Simulation summary

rhombohedral Mg<sub>2</sub>MnSnO<sub>6</sub> (R3), 600 K
functional: r²SCAN+U
frequency below which heat is carried (50%): 84 cm-1
frequency below which heat is carried (90%): 228 cm-1

orthorhombic GeO (Pca2<sub>1</sub>)
functional: r²SCAN+rVV10 and r²SCAN
elastic constant (C11): 65.7 GPa
elastic constant (C12): 4.5 GPa
elastic constant (C13): -3.1 GPa
elastic constant (C22): 32.8 GPa
elastic constant (C23): 12.4 GPa
elastic constant (C33): 107 GPa

hexagonal Mg<sub>2</sub>Mo<sub>3</sub>O<sub>8</sub> (P6<sub>3</sub>mc), holes
functional: HSE06 + spin-orbit coupling
remark: The holes are so heavy that they may hop rather than move in bands, which the calculation assumes
Seebeck coefficient at 600 K (doping 1e+18 per cm³): 860 μV/K
Seebeck coefficient at 600 K (doping 1e+19 per cm³): 662 μV/K
Seebeck coefficient at 600 K (doping 1e+20 per cm³): 464 μV/K
Seebeck coefficient at 600 K (doping 1e+21 per cm³): 264 μV/K

orthorhombic CuMnSbS<sub>4</sub> (Imma)
functional: DFT-r2SCAN
highest phonon frequency: 341 cm-1
mean phonon frequency: 186 cm-1
Debye temperature of the mean phonon frequency: 356 K
widest phonon gap: 22 cm-1
zero point energy: 34.5 meV/atom
isochoric specific heat at 298 K: 0.439 J/(g K)

orthorhombic GdY<sub>3</sub>V<sub>4</sub>O<sub>16</sub> (C222)
functional: DFT-r2SCAN
rms displacement along one axis at 298 K (Gd): 0.068 Å
rms displacement along one axis at 298 K (Y): 0.069 Å
rms displacement along one axis at 298 K (V): 0.067 Å
rms displacement along one axis at 298 K (O): 0.096 Å

orthorhombic BaCaTi<sub>2</sub>O<sub>6</sub> (Amm2)
functional: DFT-r2SCAN
vibrational free energy (50 K): 63 meV/atom
vibrational free energy (100 K): 61 meV/atom
vibrational free energy (200 K): 52 meV/atom
vibrational free energy (298 K): 34 meV/atom
vibrational free energy (600 K): -55 meV/atom
vibrational free energy (1000 K): -230 meV/atom

monoclinic Li<sub>4</sub>Ca<sub>3</sub>Si<sub>2</sub>N<sub>6</sub> (C2/m)
functional: DFT-r2SCAN
volume: 11.1 Å³/atom

tetragonal SrMgAsF (P4/nmm)
functional: DFT-r2SCAN
rms displacement along one axis at 0 K (Sr): 0.044 Å
rms displacement along one axis at 0 K (Mg): 0.056 Å
rms displacement along one axis at 0 K (As): 0.043 Å
rms displacement along one axis at 0 K (F): 0.064 Å

triclinic MgGaAlTe<sub>3</sub>Se (P1)
functional: r²SCAN and r²SCAN+rVV10
remark: signs depend on the cell's orientation
Pockels coefficient (r52): -4.30 pm/V
Pockels coefficient (r41): -4.27 pm/V
Pockels coefficient (r63): -3.76 pm/V
Pockels coefficient (r13): 1.05 pm/V
Pockels coefficient (r51): 1.04 pm/V
Pockels coefficient (r53): -0.92 pm/V

hexagonal CsNiBr<sub>3</sub> (P6<sub>3</sub>/mmc), 300 K
functional: r²SCAN+U+rVV10
median speed (heat carriers along the best direction): 1.5 km/s
median lifetime (heat carriers along the best direction): 2.7 ps

hexagonal Ba<sub>4</sub>OBr<sub>6</sub> (P6<sub>3</sub>mc), 300 K
functional: r²SCAN+rVV10
frequency below which heat is carried in 100 nm grains (50%): 29 cm-1
frequency below which heat is carried in 100 nm grains (90%): 110 cm-1

Ta4Ir5Sb5 (I-4)
functional: r²SCAN + spin-orbit coupling
remark: The undoped crystal's own electrons and holes change the coefficient by 10 μV/K or more up to 10¹⁸ per cm³ at 900 K, and the second set's often at heavier doping and lower temperature too. Those values hang on the gap, and on giving electrons and holes the same relaxation time. HSE06 gives these bands a gap of 1.53 eV
undoped carriers of each sign (600 K): 4.5e+15 per cm³
undoped carriers of each sign (900 K): 3.4e+17 per cm³